Computed values

Q: What does LAK give for Ni2P [P-62m] (r2SCAN structure)?
A: The ballistic conductance per unit area across the (0001) plane is 0.545 ×10¹⁵ S/m², the ballistic conductance per unit area across the (101̄0) plane is 0.592 ×10¹⁵ S/m², the ballistic conductance per unit area across the (112̄0) plane is 0.608 ×10¹⁵ S/m² and the ballistic conductance per unit area across the (101̄1) plane is 0.555 ×10¹⁵ S/m².

Task: estimate the r2SCAN meta-GGA result for a Ga atom (neighbours O at 1.87, 1.87, 1.88 and 1.91 Å; nearest metal Ga at 2.91 Å; 5.19 Å from the defect) at interstitial H (charge 0; as a hydroxyl; nearest metals Ga at 2.2 Å, Ga at 2.6 Å, Ga at 2.7 Å, Ga at 2.7 Å and Ga at 2.7 Å) in amorphous Ga₂O₃ (remark: not checked against measurements; a learned potential made the glass; this method's Ga and In couplings were 30 to 70% too small in two measured radicals; the isotropic part lacks core polarization; this form is never the stable one in HSE06).
Answer: isotropic hyperfine coupling a_iso of gallium-69 50.4 MHz, ⁶⁹Ga hyperfine tensor principal component with the smallest absolute value 48.9 MHz, principal value of A(⁶⁹Ga) with the second-largest magnitude 49.3 MHz and largest-magnitude ⁶⁹Ga A-tensor principal component 53.0 MHz

Q: What does RPBE ΔSCF on r²SCAN+rVV10 geometries give for a surface Ti atom (bonded to 7 Si, and to Cl of the adsorbate; 0.1 Å above the adsorbate-free surface's top heavy atom) beside reacted AlMe2Cl (inserted into a surface bond) on pristine C54 TiSi₂(001) (θ = 0.64 nm⁻²) (remark: its lab check passed, but had no case like this; the thin slab distorts; the surface is metastable, as it has a lower form; other products may be lower)?
A: The ΔE_B(Ti 2p3/2) relative to the substrate line is 0.63 eV.

Task: estimate the PBE0-D3(BJ)//ωB97X-D3(BJ) result for the gas-phase ion-pair dissociation e⁻ + MoClI → MoI⁺ + Cl⁻ + e⁻ (remark: not checked against measurements).
Answer: thermodynamic energy threshold E_thr at 0 K 8.12 eV

Task: estimate the r2SCAN meta-GGA result for P at the coincidence interface of Ru(0001) with β-Si3N4(0001) (most stable site, one solute atom per 1.58 nm², matched at 25:3 surface cells, rotated by 30°, Si3N4 strained by 2.6% and 2.6%) (remark: an idealized interface, with no sites tried inside the Si3N4).
Answer: solute-to-nearest-Ru distance for the P solute 2.43 angstrom, solute-to-nearest-N distance for the P solute 3.33 angstrom, Bader charge of solute P -0.28 e and volume of the Voronoi polyhedron around the P solute 14.5 Å^3

Task: estimate the transition-state theory on r²SCAN+rVV10 result for the reaction O-H* + HfCp(NMe2)3 → O-Hf(C5H5)(NMe2)2* + HNMe2 (HfCp(NMe2)3 = (cyclopentadienyl)tris(dimethylamido)hafnium) at a full inhibitor layer of methanesulfonic acid (bound by MeSO3H + OH* → CH3SO3* + H2O; 3.4 per nm²), less one molecule per cell, on amorphous SiO2 with 4.1 OH per nm² (1.45 nm² cell, gas at 10 Pa) (remark: not checked against measurements; an unconfirmed saddle; one patch of a glass that a learned potential made; the slab has a lower form; with estimated vibrations).
Answer: Arrhenius activation energy at 250 °C, relative to the adsorbed state 0.52 eV, lg(A/s⁻¹) for the forward reaction of the adsorbed reactant, T = 250 °C 9.3, log10 of the first-order rate constant for reaction of the adsorbed species, in s⁻¹, at 250 °C 4.3 and decadic logarithm of the reaction probability per incident molecule at 250 °C -8.6

Task: estimate the r²SCAN+rVV10//rev-vdW-DF2 result for SiFCH₃(ads) on CoSi₂(111) with Si termination (remark: the same calculation in rev-vdW-DF2 missed its lab check).
Answer: formation energy w.r.t. CH₄(g) + SiH₄(g) + HF(g) + H₂(g) -2.04 eV

Q: What does r²SCAN+rVV10 give for Mo/Ru(0001) (single Mo adatom, 0.25 ML Cl) (remark: it has partly or wholly broken a bond of the surface; probably depends on the cell's size; the slab's magnetism may be an artefact; the added element's arrangement is assumed)?
A: The adatom–Ru bond length (shortest) at the lowest-barrier diffusion transition state is 2.23 angstrom, the perpendicular height at the transition state for the most favourable hop, referenced to the clean surface's highest atom is -0.12 angstrom, the Bader charge in the transition state (TS) of the easiest hop is 1.00 e and the magnitude of the adatom's Hirshfeld spin moment at the transition state of the lowest-barrier hop is 0.00 Bohr magnetons.

Task: estimate the RPBE//r²SCAN+rVV10 result for the etch step *NiBr + *Br → NiBr2(g) (the Ni is an adatom, and takes Br from the terrace) on Br-covered NiAl(110) (1.1 Br/nm² on the terrace) (surface area of 0.92 nm² per cell) (remark: not checked against measurements; the open-shell product is less sure).
Answer: E_rxn to the isolated products 1.69 eV, E_des(product) 1.78 eV and product desorption energy, starting from its lowest-energy adsorption mode found 1.88 eV

Task: estimate the HISS result for a Si dangling bond (backed by two Si and one O) with added NH2 near the interface of HfO2/SiO2 on Si(001) (0.6 Å deep in Si, interface 1, top SiO₂/Si(001) interface) (remark: one site in one model; the site was built around H, so may be tight; a lower structure may be missing; not checked against measurements).
Answer: passivation reaction energy (negative if exothermic) exchanging atoms with N2 molecules and H2 molecules (Fermi level at mid-gap of Si) -2.65 eV and E(products) − E(reactants) for passivation by NH₃ yielding 1/2 H₂, with ε_F at silicon midgap -1.42 eV

Q: What does B3LYP-D4/C-PCM give for H₃PO₄-induced splitting of Ga(OH)₂(H₂O)-AsH₂ (GaAs model cluster) at its Ga–As bond under aqueous conditions (1 M etchant, 3 more waters treated explicitly, bond from the metal to the incoming group forms first) (remark: this method missed its lab check; the metal has fewer neighbors than in many solids, so may react far more easily than its film; the metal may hold too few waters; ωB97M-V's barriers on metals are below measured ones)?
A: The ΔG at 25 °C from the lower to the upper of the two points defining the ωB97M-V barrier is 65.8 kJ/mol.

Task: estimate the DFT (PBEsol) result for wurtzite GaN with 50% Sc on the cation sublattice ((0001) film, +2% epitaxial strain, one Ga₂₄Sc₂₄N₄₈ SQS supercell) (remark: not checked against measurements).
Answer: k_t^2 41.4 %

Task: estimate the r2SCAN meta-GGA result for Zn-W co-doped wurtzite AlN with 6.25% Zn and 2.08% W on the cation sites (zero pressure, single Al₄₄Zn₃WN₄₈ SQS realization, uniform (no nucleation or domain walls) switching through the layered hexagonal structure) (remark: the same calculation in r2SCAN+rVV10 missed its lab check; real films switch at far lower fields).
Answer: ideal coercive field from the steepest point of the switching energy profile, forward 28.5 MV/cm and intrinsic E_c from the steepest slope of the path (backward) 29.7 MV/cm

Q: What does HSE06 hybrid DFT give for a substitutional gallium defect (Ga_In) near the interface of bixbyite In₂O₃(001) capped with amorphous Al₂O₃ (3.7 Å from interface 1, on the bixbyite In₂O₃ side) (remark: one site in one model; shallow levels aren't counted)?
A: The equilibrium charge state at any Fermi energy within the band gap of bixbyite-phase In₂O₃ is 0.00 e.

Q: What does rev-vdW-DF2 give for the band of the symmetric N-C stretch of CH3 bonded to N (mixed with the rock of CH3 bonded to N; one mode per cell) at the reacting site after the step N-H* + SiMe3(NMe2) → N-SiMe2(NMe2)* + CH4 on β-Si3N4(0001) with 6.0 NH2 and 6.0 NH per nm² (1.5 nm² cell) (remark: such values missed their lab check in r2SCAN+rVV10; the product may have lower forms)?
A: The harmonic frequency ω is 960 cm^-1.

Q: What does r2SCAN meta-GGA give for a Ga atom (bonded to 5 O at 1.87 to 2.00 Å) in amorphous In-Ga-Zn oxide (In:Ga:Zn = 3:1:2) (defect-free, quenched sample 6) (remark: such values missed their lab check; a learned potential made the glass)?
A: The ⁷¹Ga quadrupolar coupling constant C_Q is 10.3 MHz and the asymmetry η_Q of the quadrupole coupling tensor is 0.40.

Task: estimate the ωB97M-V/SMD//B3LYP-D4 with no outer waters result for the aqueous reaction of the singlet octahedral complex [HfF(OH)₄(H₂O)]⁻ to give the singlet trigonal-bipyramidal complex [HfF(OH)₄]⁻ (reaction balanced with liquid water) (remark: not checked against measurements).
Answer: ΔG⦵ at 25 °C 9.2 kJ/mol

Q: What does DFT (PBEsol) give for wurtzite Al₀.₈₃Sc₀.₁₇N with 16.7% La on the cation sublattice (zero stress, single Al₃₂Sc₈La₈N₄₈ SQS, monodomain state) (remark: not checked against measurements)?
A: The piezoelectric stress constant e33 is 2.16 C m⁻², the piezoelectric stress constant e31 is -0.59 C m⁻², the piezoelectric stress constant e15 is -0.58 C m⁻² and the effective piezoelectric stress coefficient e31,f of a clamped film is -1.72 C m⁻².

Q: What does RPBE on r²SCAN geometries give for ruthenium incorporated on the nitrogen sublattice (RuN) in Nb₄N₃ [I4/mmm] (lowest-energy inequivalent site) (remark: not checked against measurements)?
A: The defect formation energy of dissolved Ru, chemical potentials set by bulk Ru and N₂ is 6.44 eV.

Q: What does HSE06 hybrid DFT give for bismuth incorporated on the tungsten sublattice (BiW) in 2H-WSe₂ [P6₃/mmc] (using elemental reference phases for the atomic chemical potentials) (remark: a hybrid suits this metal reservoir poorly; not checked against measurements)?
A: The formation energy at the VBM for charge state -2 is 7.07 eV.

Task: estimate the ωB97M-V//ωB97X-D3(BJ) result for the gas-phase dissociation nBu⁻ → 1-C4H8 + H⁻ (parent molecule: butyl radical) (remark: not checked against measurements; the ion is at best metastable).
Answer: energy of dissociation at 0 K 0.61 eV

Task: estimate the PBEsol on HSE06 geometries result for a substitutional sulfur atom next to chlorine in an interstitial position (S_Si–Clᵢ) in Si (charge 0, spin 1/2, about Cs symmetry, nucleus: S with 2 Si at 2.18 Å, part of the defect, 3.28 Å from the atom with the most spin) (remark: the sign means little, as η is near 1).
Answer: quadrupole coupling constant (QCC) eQV_zz/h for sulfur-33 -18.9 MHz

Q: What does r²SCAN-D4/SMD//B3LYP-D4 with no outer waters give for the ligand substitution reaction [Bi(NH₃)₅(H₂O)₂]³⁺ + NH₃ → [Bi(NH₃)₆(H₂O)]³⁺ + H₂O in water (remark: the same calculation in ωB97M-V/SMD missed its lab check; the method's mean absolute error on like measurements is 8.8 log units)?
A: The log₁₀ K_bind (25 °C) is 1.5.

Task: estimate the rev-vdW-DF2 result for CH2NH adsorbed on Sc/Si-terminated ScSi(010) (axes c < a < b) (remark: this method missed its lab check).
Answer: adsorption energy ΔE_ads (exothermic negative) -1.75 eV and formation energy referenced to gas-phase CH₄, NH₃ and H₂ 0.66 eV